DFT results

| Formula | Symmetry | System | Functional | Remark | Result |
|---|---|---|---|---|---|
| ordered Hg0.25Zn0.75O | Pmn21 | selenium on the oxygen site (Se_O) (site 2 of 3), on 1 of 16 sublattice sites | HSE06 | - | calculated energy gap between occupied and unoccupied states 1.087 eV |
| In2BP3 | I-4m2 | Zn substituting for In, 1 in 10 | PBEsol | doubtful: the moment doesn't fit the electron count, so bands are partly filled on this k-mesh | calculated energy gap between occupied and unoccupied states 0.000 eV |
| YIrZn4 | F-43m | neutral Ir vacancy, 24-atom cell | B3PW91 | - | calculated energy gap between occupied and unoccupied states 0.000 eV |
| Cd6SeTe5 | C2 | - | PBEsol | - | calculated energy gap between occupied and unoccupied states 0.024 eV |
| Pb4Hf3TiO12 | Pm | aluminum on the lead site (Al_Pb) (site 3 of 3), on 1 of 8 sublattice sites | DD-r2SCANH | - | calculated energy gap between occupied and unoccupied states 2.378 eV; total magnetization of the cell 1 μ_B; maximum spin magnetic moment on a single atom 0.134 μ_B |
| Si6Ge5Sn | Pm | neutral germanium vacancy defect (Vac_Ge) (site 2 of 5), 24 atoms/cell | HSE06 | - | calculated energy gap between occupied and unoccupied states 0.000 eV |
| Ba2GaSnAs | P-1 | neutral tin vacancy defect (Vac_Sn), 30 atoms/cell | r²SCAN | - | calculated energy gap between occupied and unoccupied states 0.000 eV |
| In5PAsSb3 | Imm2 | neutral indium vacancy defect (Vac_In) (site 4 of 5), 30 atoms/cell | HSE06 | - | calculated energy gap between occupied and unoccupied states 0.000 eV |
| In3Al4As4Sb3 | P1 | neutral Sb-on-In antisite (next to 4 Sb), 42-atom cell | vdW-DF3-opt1 | doubtful | calculated energy gap between occupied and unoccupied states 0.000 eV |
| perovskite zinc metagermanate | Pnma | silver on the zinc site (Ag_Zn), on 1 of 8 sublattice sites | HSE06 | - | calculated energy gap between occupied and unoccupied states 1.902 eV; total magnetization of the cell 1 μ_B; maximum spin magnetic moment on a single atom 0.504 μ_B |
| In7P6Sb | P1 | neutral antimony self-interstitial (Sb_i), 28 atoms/cell | optB88-vdW | - | calculated energy gap between occupied and unoccupied states 0.000 eV |
| GeSi11 | Fmm2 | indium on the silicon site (In_Si) (site 6 of 8), on 1 of 33 sublattice sites | HSE06 | - | calculated energy gap between occupied and unoccupied states 0.000 eV |
| Ga3B3NAs5 | P2 | neutral nitrogen self-interstitial (N_i), 24 atoms/cell | PBEsol+D3(BJ) | - | calculated energy gap between occupied and unoccupied states 0.000 eV |
| Sn3Pt2S8Se2 | P3m1 | antimony on the sulfur site (Sb_S) (site 5 of 8), on 1 of 24 sublattice sites | optB88-vdW | - | calculated energy gap between occupied and unoccupied states 0.000 eV |
| In2S3 | R-3c | Cu substituting for In, 1 in 12 | HISS | - | calculated energy gap between occupied and unoccupied states 1.052 eV; total magnetization of the cell 2 μ_B; maximum spin magnetic moment on a single atom 0.576 μ_B |
| InGa3PAs3 | Amm2 | - | PBEsol | - | calculated energy gap between occupied and unoccupied states 0.045 eV |